DFT results

An Ir interstitial in α-quartz SiO2 (μ_tot(q = -1) = 0 μB, μ_tot(q = -2) = 1 μB, q = -1 in a metastable atomic configuration) was studied in HSE06 (remark: such energies were too low in their lab check), where its Eem for electron capture at q = -1 (vertical, if radiative) equals 0.12 eV, its optical ionization energy (vertical) for electron detrapping from charge -2 equals 3.05 eV, its photon energy of vertical emission on hole capture at charge -2, if radiative equals 4.77 eV and its vertical optical ionization energy, hole to the valence band, initial charge state -1 equals 7.71 eV.
Within r2SCAN+rVV10, the reaction OH(surface) + 1/2 Br2(g) → Br(surface) + 1/2 O2(g) + 1/2 H2(g) on hydroxylated wurtzite ZnO(0001), with 5.6 bridging OH per nm², after replacing 0.9 OH per nm² by Br (1.08 nm² cell) (remark: not checked against measurements; a rebuilt layer, which a real surface needn't reach; the polar slab has an unscreened field) is found to have a coverage-averaged reaction energy, 0 → this coverage of 0.51 eV.
Within transition-state theory on r2SCAN+rVV10, the etch step CH3Cl(g) → CH3 (on 3 Mo) + Cl (on 3 Mo) (CH3Cl breaking its C-Cl bond) on clean Mo(110) surface (1.12 nm² surface cell) (remark: not checked against measurements; its electronic state is in doubt) is found to have a log10 of the unimolecular rate constant in s⁻¹ at 25 °C, adsorbed state to transition state of 10.5 and a log10 of the unimolecular rate constant in s⁻¹ at 250 °C, adsorbed state to transition state of 11.8.
the K + Os system (two neutral atoms in free space) (lowest-energy electronic solution found, head-on encounter, energy as ECM) was studied in scalar-relativistic ωB97M-V (remark: not checked against measurements), where its r_min at 300 eV equals 0.844 Å, its r_min at 1000 eV equals 0.613 Å and its r_min at 3000 eV equals 0.4339 Å.
SiF adlayer on Si-terminated NbSi2(10-12) (surface cell area 1.53 nm²) was studied in rev-vdW-DF2 (remark: not checked against measurements; the surface itself rearranges; at best metastable in rev-vdW-DF2), where its adsorbate formation energy, averaged over all adsorbates at 11.7/nm², with respect to HF(g), SiH4(g) and H2(g) equals -1.29 eV and its adsorbate formation energy, averaged over all adsorbates at 13.0/nm², with respect to HF(g), SiH4(g) and H2(g) equals -1.19 eV.
interstitial H in amorphous In-Ga-Zn oxide (In:Ga:Zn = 3:2:1) (174-atom sample no. 5) was studied in HSE06 + transition-state theory with r2SCAN prefactors (remark: a learned potential made the glass; the activation energy is too high, to judge by measurements), where its activation energy for defect diffusion (charge +1, 100–400 °C) equals 0.93 eV and its common logarithm of the pre-exponential diffusion constant D₀ in cm² s⁻¹, charge state +1, 100 to 400 °C equals -2.2.
Within optB88-vdW//rev-vdW-DF2, the dissociation of adsorbed CHCCHCO into adsorbed CCCHCO and H on Ru(10-11) (remark: not checked against measurements) is found to have an energy of reaction with all species adsorbed separately of 0.22 eV.
Within HSE06 ΔSCF on r2SCAN geometries, the nearest metal to an H on metal at an O vacancy holding one H (charge -1; with two electrons trapped on metals) in InGaZnO4 (amorphous, low density, 5.24 g/cm³) (remark: not checked against measurements; a learned potential made the glass; some sites may ionize in a larger cell; some sites include a lasting rearrangement of the glass; most sites are probably less stable than at charge +1) is found to have a site-to-site variation (1σ) in the Ga 2p core-level shift across the 15 sites where the atom in question is Ga of 0.30 eV.
A Ti dopant on a Hf site paired with the O vacancy in ferroelectric orthorhombic HfO2 (most stable configuration of each charge state) was studied in HSE06 (remark: the supercell may bias an open shell's anisotropy; not checked against measurements), where its formation energy shift per percent of tensile biaxial (001) strain, q = -1, at EF = EV equals 24 meV/% and its strain coefficient of the formation energy for uniaxial stress along [100], tension positive, charge state q = -1, EF = VBM equals 21 meV/%.
Within r2SCAN+rVV10//rev-vdW-DF2, SiH2CH3 adsorbed on Si-terminated C54-TiSi2(111) (remark: the same calculation in rev-vdW-DF2 missed its lab check) is found to have a ΔEf (vs. CH4(g), SiH4(g), H2(g)) of -0.30 eV.
Within r2SCAN+rVV10, the reaction O-H* + Ru(EtCp)(dmpd) → O-Ru(dmpd)* + EtCpH (Ru(EtCp)(dmpd) = (2,4-dimethylpentadienyl)(ethylcyclopentadienyl)ruthenium) on β-Si3N4(0001) with 6.0 OH and 6.0 NH per nm² (1.50 nm² cell) (remark: the slab has a lower form) is found to have a dTS(H–C) of the bond formed in the reaction of 1.12 Å, a dTS(Ru–O) of the bond formed in the reaction of 2.99 Å, a dTS(O–H) of the bond cleaved in the reaction of 1.91 Å and a lower bound on ν_imag of the transition state of 149 cm⁻¹.
Within r2SCAN+rVV10, a free-standing (01-12) film of 14 cation layers cut from α (corundum, R-3c) Al2O3 (indexed on a 4.8 × 4.8 × 13.0 Å cell, bare) (remark: not checked against measurements) is found to have an interlayer separation Δz between cation planes 1 and 2 (plane 1 at the surface, two-face average) of 1.277 Å, an interlayer separation Δz between cation planes 2 and 3 (plane 1 at the surface, two-face average) of 2.116 Å, an interlayer separation Δz between cation planes 3 and 4 (plane 1 at the surface, two-face average) of 1.400 Å, an interlayer separation Δz between cation planes 4 and 5 (plane 1 at the surface, two-face average) of 2.059 Å, an interlayer separation Δz between cation planes 5 and 6 (plane 1 at the surface, two-face average) of 1.415 Å and an interlayer separation Δz between cation planes 6 and 7 (plane 1 at the surface, two-face average) of 2.058 Å.
an O vacancy holding two H in amorphous In-Zn oxide (In:Zn = 5:1) was studied in HISS (remark: a learned potential made the glass; not checked against measurements; a larger cell would probably lower r2SCAN's barrier at some sites), where its site-to-site standard deviation of the lowest single-hop barrier from two metal-bound H atoms to one metal-bound H and a hydroxyl group in charge state 0 equals 0.24 eV.
Within r²SCAN, t-Hf0.5Zr0.5O2 (space group P42/nmc) with uncompensated vacancies on 1.56% of the O sublattice (relaxed lattice parameters and positions (zero stress), one Hf16Zr16O63 SQS, no configurational averaging) (remark: the same calculation in r2SCAN+rVV10 missed its lab check) is found to have a relative energy with respect to the ferroelectric Pca2_1 phase of 53.8 meV per formula unit.
An ordered alloy with B on 1 of 6 Al sites in AlN in P63mc (wurtzite structure, neutral Al5BN6 cell of symmetry P31m, in shear on (10-10) along [-12-10], other stresses relaxed) was studied in PBEsol, where its τ_true at shear strain γ = 1.4% equals 1.89 GPa, its τ_true at shear strain γ = 3.5% equals 4.69 GPa, its τ_true at shear strain γ = 7% equals 9.05 GPa, its τ_true at shear strain γ = 10.5% equals 12.8 GPa, its τ_true at shear strain γ = 14% equals 15.8 GPa and its τ_true at shear strain γ = 17.5% equals 17.8 GPa.
Within ωB97M-V//ωB97X-D3(BJ), the gas-phase dissociative electron attachment e⁻ + In(O)Me → InMe⁻ + O (remark: not checked against measurements) is found to have a thermochemical threshold at 0 K of 3.18 eV.
Within r2SCAN + Landauer transport, Cl at the Σ7 (321)[-111] symmetric tilt grain boundary in fcc Cu (substituting for Cu, 4.18 solute atoms per nm²) (remark: this method missed its lab check on pure metals' clean boundaries; the solute changed the boundary's structure; may not be converged) is found to have an additional specific resistance due to the solute of 0.904 fΩ m², an areal resistance of 1.06 fΩ m², a mean electron reflectivity of 54.8 % and a ballistic Landauer conductance per unit area of 0.5169 ×10¹⁵ S/m².
gaseous Ir(C2H4)2Cp (at 10 Pa with 100 Pa N2 as the bath gas) was studied in unimolecular rate theory on CCSD(T)//PBE0-D3(BJ) (remark: the same calculation in ωB97M-V missed its lab check on main-group rates), where its common logarithm of the upper bound to the total one-step unimolecular thermal decomposition rate in s⁻¹ at 100 °C equals -10.0, its common logarithm of the upper bound to the total one-step unimolecular thermal decomposition rate in s⁻¹ at 200 °C equals -4.0, its common logarithm of the upper bound to the total one-step unimolecular thermal decomposition rate in s⁻¹ at 300 °C equals -0.1, its common logarithm of the upper bound to the total one-step unimolecular thermal decomposition rate in s⁻¹ at 400 °C equals 2.7 and its temperature for an upper-limit total one-step unimolecular decomposition rate of 0.01 s⁻¹ equals 245 °C.
The reaction NH3(g) → NH2* + H* (dissociative adsorption) at two top atoms that surface each other across a trough (bare Si and bare Si) on otherwise H-covered Si(110) (1.25 nm² cell) was studied in RPBE//r2SCAN+rVV10 (remark: not checked against measurements), where its adsorption energy before reaction (negative if bound) equals -1.17 eV and its energy of reaction, from isolated reactants to product equals -1.96 eV.
the WO2Br adsorbate on W(110) was studied in detailed balance with unit sticking on rev-vdW-DF2 (remark: this method missed its lab check on binding energies), where its common logarithm of the desorption rate coefficient k_des in s⁻¹ at 200 °C equals -37.5, its common logarithm of the desorption rate coefficient k_des in s⁻¹ at 300 °C equals -27.7 and its common logarithm of the desorption rate coefficient k_des in s⁻¹ at 400 °C equals -20.9.
Within ωB97M-V without VV10//ωB97X-D3(BJ), gaseous PCl2(OSiMe3) (name: dichloro(trimethylsiloxy)phosphine) (remark: not checked against measurements) is found to have an isotropic static electronic polarizability of 17.4 Å³.
gaseous ZrCp2Cl (name: chlorobis(cyclopentadienyl)zirconium) was studied in r2SCAN-D4//ωB97X-D3(BJ) (remark: not checked against measurements), where its vertical IE equals 6.14 eV, its adiabatic IP equals 6.14 eV and its electron affinity (vertical) equals 0.26 eV.
a single Ag adatom on suspended graphene with a six-atom vacancy formed by removing one hexagonal ring was studied in RPBE on r2SCAN+rVV10 geometries (remark: the same calculation in r2SCAN+rVV10 missed its lab check), where its −ΔE_ads at the most stable site, relative to the free atom equals 4.16 eV and its most favourable site energy, adatom on the perfect sheet taken as zero equals -4.41 eV.
A Mg dopant on an Al site in ordered Sc0.125Al0.875N in Cm, no. 8 (atomically ordered alloy, substitution at the 2a Wyckoff site, 4 neighbouring N atoms, average site–N distance 1.91 Å) was studied in DD-RSH-CAM (remark: a lower state may be missing; this method missed its lab check), where its charge-state transition level (−1/0) referenced to the VBM equals 1.35 eV and its charge-state transition level (−1/0) under the CBM equals 4.66 eV.
Within ωB97M-V//ωB97X-D3(BJ), gaseous Ti(MeCp)I3 (name: triiodo(methylcyclopentadienyl)titanium) (remark: not checked against measurements; far from the other functionals; probably a little low, as the bonds to iodine come out too short) is found to have a VDE (anion) of 2.98 eV.
A substitutional Pt dopant in α-Ge (total spin moment of 1 μB in the -1 charge state and 0 μB in the -2 charge state) was studied in HSE06 + one-dimensional multiphonon theory (remark: the spin is unsure; the carrier changes its orbital on the way; from an extrapolated curve; other routes probably dominate; such values missed their lab check badly, and real capture can be far faster), where its direct multiphonon hole capture cross-section at 300 K, charge state -2 equals 1.2e-20 cm², its direct multiphonon hole capture cross-section at 450 K, charge state -2 equals 1.6e-18 cm², its hole trapping coefficient at 300 K via direct multiphonon emission, trap charge state -2 prior to capture equals 2.3e-13 cm³/s and its activation energy of the hole capture cross section near 300 K for charge state -2 equals 0.36 eV.
Within r2SCAN-D4//ωB97X-D3(BJ), gaseous As(OEt) (name: ethoxoarsenic) (remark: the singlet is spin-contaminated, so the true gap is probably about twice this) is found to have an Eel(S = 0) − Eel(S = 1) of 0.27 eV.
Within HSE06, an added C atom (bonded to 1 C at 1.37 Å and 2 Si at 1.78 to 1.79 Å; 6.4 Å into the 4H-SiC from the interface) at interstitial C (charge 0; spin moment 2 μB; 6.4 Å into the 4H-SiC from the interface) in a stack of SiO2 on 4H-SiC(11-20) (remark: one small model of the interface) is found to have a C IAO charge (ground state) of -0.64 e.
Within HSE06 (relaxed in HSE06), Cl_O in amorphous In-Ga-Zn-O (In:Ga:Zn = 10:1:1) (at an O site originally bonded to In at 2.08 Å, Zn at 2.09 Å, In at 2.11 Å, In at 2.52 Å, Fermi level at the conduction band minimum, against ½Cl2 and ½O2) (remark: a learned potential made the glass; not checked against measurements; one site in one model; may include the glass's own relaxation) is found to have an energy required to form the defect in charge state +1 of 0.85 eV.
C on O's site next to a vacancy of O in monoclinic ZrO2 in P21/c (charge +1, spin 1/2, on the O site with 4 Zr at a mean 2.21 Å and the O site with 3 Zr at a mean 2.09 Å, about C1 symmetry, nucleus: O with 3 Zr at 2.06 to 2.14 Å, 4.44 Å from the atom with the most spin) was studied in HSE06 (remark: this charge is never the stable one), where its isotropic ¹⁷O HFCC equals -10.2 MHz, its b(¹⁷O) in A∥ = a + 2b equals -2.74 MHz, its ¹⁷O nuclear quadrupole coupling e²Qq/h equals -0.96 MHz, its nuclear quadrupole coupling asymmetry η equals 0.31, its atomic spin population (Voronoi partitioning) equals 0.016 electrons and its s-orbital spin population in the atom's PAW sphere equals 0.001 electrons.
the decomposition SiH3CH3* → SiH2CH3* + H* over Si-terminated PtSi(011), indexed with b < a < c was studied in r2SCAN+rVV10//rev-vdW-DF2 (remark: not checked against measurements), where its energy of reaction with all species adsorbed separately equals -1.66 eV.
An O atom (bonded to 1 In, 1 Ga and 1 Zn; to 2 In, 1 Ga and 1 Zn without the defect; 2.66 Å from the defect) at an O vacancy (charge 0; the missing O was bonded to 1 In, 1 Ga and 1 Zn; nearest metals Ga at 1.4 Å, In at 1.8 Å, Zn at 2.0 Å, In at 3.6 Å and In at 3.8 Å) in amorphous InGaZnO_x (In/Ga/Zn molar ratio 2/1/1) was studied in HSE06 on r2SCAN geometries (remark: such values missed their lab check; a learned potential made the glass), where its C_Q (e²qQ/h) of ¹⁷O equals 4.46 MHz.